Task: estimate the r2SCAN+rVV10 result for the reaction MoO2Cl2 → MoO2Cl* + Cl* at a full inhibitor layer of butanethiol (bound by BuSH → C4H9S* + ½ H2; 7.0 per nm²) on bare Rh(111) (0.99 nm² cell) (remark: not checked against measurements; a product has no bond to the surface, and might desorb; includes a rearrangement of the surface; r2SCAN+rVV10's magnetism here may be an artefact; the inhibitors move aside, over an unknown barrier).
Answer: ΔE, separated reactants → adsorbed products 0.12 eV

Task: estimate the ωB97M-V//r2SCAN+rVV10 result for the reaction Ru(PhEt)(Et-chd·H)* + H2 → RuH(PhEt)* + Et-chd·H2 on noncrystalline HfO2 having OH at an areal density of 6.7 per nm², plus the surface species produced by O-H* + Ru(PhEt)(Et-chd) → O-Ru(PhEt)(Et-chd·H)* (A = 1.19 nm² per cell) (remark: not checked against measurements; one patch of a glass that a learned potential made; the precursor's own reaction is doubtful).
Answer: ΔE, separated reactants → adsorbed products 0.58 eV, overall reaction energy, separated reactants to separated products 0.89 eV and gaseous product desorption energy 0.32 eV

Q: What does optB88-vdW//r2SCAN+rVV10 give for the reaction C5H13O3Si* + H2O → C5H14O3Si + OH* at a full inhibitor layer of trimethoxy(propyl)silane (bound by Si(nPr)(OMe)3 + H* → SiC5H13O2* + CH4O; 1.8 per nm²) on TiN(111), with a full layer of O in the places of the next N, and H on one O in three (1.62 nm² cell) (remark: r2SCAN+rVV10 missed its lab check on layers' densities and losses)?
A: The ΔE, separated reactants → adsorbed products is -0.42 eV, the overall reaction energy, separated reactants to separated products is 1.41 eV and the gaseous product desorption energy is 1.83 eV.

Task: estimate the r2SCAN+rVV10 result for the reaction GeCl4 → GeCl3* + Cl* (opening one of the surface's Si-Si bonds) on Si(110) surface with each topmost Si atom capped by one hydrogen atom (A = 1.25 nm² per cell) (remark: not checked against measurements).
Answer: ΔE, separated reactants → adsorbed products 0.58 eV

Task: estimate the r2SCAN+rVV10 result for the reaction HfCl4 → HfCl3* + Cl* at a full inhibitor layer of pinacolborane (bound by HBpin → BC6H12O2* + ½ H2; 2.7 per nm²) on pristine W(110) (A = 1.48 nm² per cell) (remark: not checked against measurements; the inhibitors move aside, over an unknown barrier).
Answer: ΔE, separated reactants → adsorbed products -0.58 eV

Task: estimate the rev-vdW-DF2//r2SCAN+rVV10 result for the reaction Mo(PhEt)2 → C16H19Mo* + H* (by C-H scission; Mo(PhEt)2 = bis(ethylbenzene)molybdenum) on pristine Cu(111) (A = 1.48 nm² per cell) (remark: not checked against measurements; a structure isn't fully relaxed).
Answer: ΔE, separated reactants → adsorbed products -1.12 eV

Task: estimate the ωB97M-V//r2SCAN+rVV10 result for the reaction MoOCl4 → MoOCl4* (with its Mo=O added across a bond of the surface's Si, which opens) on non-crystalline SiO2 with an areal fluorine density of 4.1 atoms nm⁻² (A = 1.45 nm² per cell) (remark: not checked against measurements; one patch of a glass that a learned potential made; the slab has a lower form).
Answer: ΔE, separated reactants → adsorbed products 0.40 eV

Q: What does rev-vdW-DF2//r2SCAN+rVV10 give for the reaction O-[C8H11O2Si]* + MoCl5 → O-MoCl4* + [C8H11O2Si]Cl at a full inhibitor layer of trimethoxy(phenyl)silane (bound by SiPh(OMe)3 + H* → SiC8H11O2* + CH4O; 1.8 per nm²), less one molecule per cell, on a-Al2O3 slab with 7.2 surface OH per nm² (A = 1.11 nm² per cell) (remark: not checked against measurements; one patch of a glass that a learned potential made; the slab has a lower form)?
A: The ΔE, separated reactants → adsorbed products is -1.94 eV and the overall reaction energy, separated reactants to separated products is -0.28 eV.

Task: estimate the rev-vdW-DF2//r2SCAN+rVV10 result for the reaction [C6H5O]* + Ru(tmm)(CO)3 → [C6H5O]Ru(tmm)(CO)2* + CO (Ru(tmm)(CO)3 = tricarbonyl(trimethylenemethane)ruthenium) at a full inhibitor layer of phenol (bound by phenol → C6H5O* + H*; 1.7 per nm²) on amorphous Si3N4 with 4.3 NH2 and 4.3 NH per nm² (1.16 nm² cell) (remark: not checked against measurements; a product has no bond to the surface, and might desorb; its edge-sharing tetrahedra may be unusually reactive; one patch of a glass that a learned potential made; the slab has a lower form).
Answer: ΔE, separated reactants → adsorbed products 1.07 eV and overall reaction energy, separated reactants to separated products 1.25 eV

Q: What does optB88-vdW//r2SCAN+rVV10 give for the reaction Hf(NEtMe)4 → Hf(NEtMe)3* + NEtMe* (Hf(NEtMe)4 = tetrakis(ethylmethylamido)hafnium) on pristine Co(0001) (A = 1.47 nm² per cell) (remark: not checked against measurements)?
A: The reaction energy with the products still adsorbed and the surface annealed, referenced to the separated reactants is -2.76 eV.

Q: What does optB88-vdW//r2SCAN+rVV10 give for the reaction Ru(tmm)(CO)3 → C7H5O3Ru* + H* (by C-H scission; Ru(tmm)(CO)3 = tricarbonyl(trimethylenemethane)ruthenium) at a full inhibitor layer of diethyl sulfide (bound by Et2S → C2H5S* + C2H5*; 2.5 per nm²) on pristine Ru(0001) (A = 1.57 nm² per cell) (remark: not checked against measurements; the inhibitors move aside, over an unknown barrier)?
A: The ΔE, separated reactants → adsorbed products is -0.82 eV.

Task: estimate the optB88-vdW//r2SCAN+rVV10 result for the reaction InCp → C5H4In* + H* (by C-H scission; InCp = (cyclopentadienyl)indium) at a full inhibitor layer of (dimethylamino)trimethylsilane (bound by SiMe3(NMe2) → SiC5H14N* + ½ H2; 2.0 per nm²) on bare Mo(110) (1.54 nm² cell) (remark: not checked against measurements; the inhibitors move aside, over an unknown barrier).
Answer: ΔE, separated reactants → adsorbed products -1.54 eV

Q: What does optB88-vdW//r2SCAN+rVV10 give for the reaction Mo(C6H6)* + H2 → MoH(C6H6·H)* on amorphous TiO2 with 4.1 OH per nm², carrying the product of Mo(C6H6)2 → Mo(C6H6)* + C6H6 (1.46 nm² cell) (remark: not checked against measurements; one patch of a glass that a learned potential made; the precursor's own reaction is doubtful; the product is barely a minimum; the reference surface relaxed to a lower form)?
A: The ΔE, separated reactants → adsorbed products is 0.32 eV.

Task: estimate the optB88-vdW//r2SCAN+rVV10 result for the reaction Hf(MeCp)2Me2 → HfC13H17* + CH3* (Hf(MeCp)2Me2 = dimethylbis(methylcyclopentadienyl)hafnium) on native oxide of molybdenum, modeled as amorphous MoO3 with 4.1 OH per nm² (A = 1.46 nm² per cell) (remark: not checked against measurements; its electronic state is in doubt; one patch of a glass that a learned potential made; the path was followed in a higher electronic state; the product isn't quite the equation's).
Answer: ΔE, separated reactants → adsorbed products -2.27 eV

Q: What does HSE06-D3(BJ)//r2SCAN+rVV10 give for the reaction Ru(cymene)(chd) → C16H21Ru* + H* (by C-H scission, and then H2O leaves to the gas, taking the surface's OH with it; Ru(cymene)(chd) = (1,3-cyclohexadiene)(p-cymene)ruthenium) on Co native oxide surface model: wurtzite CoO(0001), 5.7 OH/nm², all bridging (A = 1.40 nm² per cell) (remark: not checked against measurements)?
A: The ΔE, separated reactants → adsorbed products is -0.54 eV, the overall reaction energy, separated reactants to separated products is 0.67 eV and the gaseous product desorption energy is 1.21 eV.

Task: estimate the rev-vdW-DF2//r2SCAN+rVV10 result for the reaction RuO4 → RuO2* + O* + O* on TiC (100), bare (A = 1.21 nm² per cell) (remark: not checked against measurements; the path was followed in a higher electronic state).
Answer: ΔE, separated reactants → adsorbed products -5.21 eV